Calculated properties

## Mn at the Σ3 (112)[1-10] symmetric tilt grain boundary in fcc Ir, 1.38 solute atoms per nm²
GGA-PBEsol results
remark: the same calculation in r2SCAN missed its lab check
strongest-binding-site segregation energy, relative to the most stable site in bulk Ir (negative if bound): -0.02 eV